Within GGA-PBEsol, the (111) face of Pd₂TiZn in Fm-3m is found to have an E_surf of 1.9 J/m^2.